DFT results

monoclinic PbZrBr<sub>6</sub> [No. 12] by r2SCAN+rVV10 shifted to the HSE06 gap -> n(0) 2.17, electronic contribution to the dielectric constant 4.69, refractive index n (λ = 589 nm) 2.30, long-wavelength Δn 0.171, double refraction for 589 nm light 0.245, V-number 11
Rh<sub>2</sub>O<sub>3</sub>(II) by r2SCAN shifted to the HSE06 gap -> n(0) 3.24, electronic contribution to the dielectric constant 10.5, refractive index n (λ = 589 nm) 3.63, long-wavelength Δn 0.257, double refraction for 589 nm light 0.360, direct absorption onset at α = 1 μm⁻¹ 2.59 eV
monoclinic C<sub>6</sub>H<sub>8</sub>N<sub>2</sub>O<sub>2</sub> [No. 14] by r2SCAN+rVV10 shifted to the HSE06 gap -> n(0) 1.91, electronic contribution to the dielectric constant 3.67, refractive index n (λ = 589 nm) 2.06, long-wavelength Δn 0.727, double refraction for 589 nm light 0.971, direct absorption onset at α = 1 μm⁻¹ 3.20 eV
MgNiBr4 [R-3m] by r2SCAN+U+rVV10 shifted to the HSE06 gap -> n(0) 1.95, electronic contribution to the dielectric constant 3.80, refractive index n (λ = 589 nm) 2.00, long-wavelength Δn 0.059, double refraction for 589 nm light 0.071, V-number 24
tetragonal Cs<sub>2</sub>YF<sub>5</sub> [No. 123] by r2SCAN shifted to the HSE06 gap -> n(0) 1.43, electronic contribution to the dielectric constant 2.04, refractive index n (λ = 589 nm) 1.44, long-wavelength Δn 0.007, double refraction for 589 nm light 0.007, V-number 83
rhombohedral PbGa<sub>2</sub>Sb<sub>2</sub>O<sub>7</sub> [No. 155] by r2SCAN shifted to the HSE06 gap with spin–orbit coupling -> n(0) 1.99, electronic contribution to the dielectric constant 3.95, refractive index n (λ = 589 nm) 2.05, long-wavelength Δn 0.064, double refraction for 589 nm light 0.073, V-number 20
monoclinic BaBeNpS<sub>4</sub> [No. 11] by r2SCAN shifted to the HSE06 gap -> n(0) 2.67, electronic contribution to the dielectric constant 7.10, refractive index n (λ = 589 nm) 2.77, long-wavelength Δn 0.258, double refraction for 589 nm light 0.528, direct absorption onset at α = 1 μm⁻¹ 1.38 eV
monoclinic CaMnF<sub>5</sub> [No. 14] by r2SCAN+U shifted to the HSE06 gap -> n(0) 1.48, electronic contribution to the dielectric constant 2.18, refractive index n (λ = 589 nm) 1.49, long-wavelength Δn 0.072, double refraction for 589 nm light 0.077, V-number 56
C6H8KN5O2 [C2/c] by r2SCAN+rVV10 shifted to the HSE06 gap -> n(0) 1.70, electronic contribution to the dielectric constant 2.88, refractive index n (λ = 589 nm) 1.74, long-wavelength Δn 0.392, double refraction for 589 nm light 0.448, V-number 22
monoclinic In<sub>4</sub>(P<sub>2</sub>S<sub>6</sub>)<sub>3</sub> [No. 14] by r2SCAN+rVV10 shifted to the HSE06 gap -> n(0) 2.48, electronic contribution to the dielectric constant 6.16, refractive index n (λ = 589 nm) 2.63, long-wavelength Δn 0.274, double refraction for 589 nm light 0.335, direct absorption onset at α = 1 μm⁻¹ 3.12 eV
trigonal PbCdZnF<sub>6</sub> [No. 163] by r2SCAN shifted to the HSE06 gap -> n(0) 1.62, electronic contribution to the dielectric constant 2.63, refractive index n (λ = 589 nm) 1.64, long-wavelength Δn 0.010, double refraction for 589 nm light 0.009, V-number 41
tetragonal TlF [No. 129] by r2SCAN+rVV10 shifted to the HSE06 gap -> n(0) 2.13, electronic contribution to the dielectric constant 4.56, refractive index n (λ = 589 nm) 2.23, long-wavelength Δn 0.039, double refraction for 589 nm light 0.057, V-number 15; vs measured: TlF (Pbcm): refractive index = 2.055 (at 589 nm)